crystal; case; functional; remark; core-level Ge 3d5/2 binding energy (from the vacuum level of the adsorbate-free surface, calibrated to one measured line) [eV]; core-level Ge 3d5/2 binding-energy shift (relative to the substrate's own line) [eV]
bare Ge(100), with buckled dimers (p(2×2)); "surface Ge atom (bonded to 3 Ge, and to Hf of the adsorbate; 0.4 Å below the adsorbate-free surface's top heavy atom) beside intact adsorbed HfCp(NMe2)3, coverage 0.78 per nm²"; PBEsol ΔSCF on r²SCAN+rVV10 geometries; "its lab check passed, but had no case like this; partly dissociated, with a bond stretched by over 18%; a 3p hole stands in for the 3d one"; 33.24; -0.58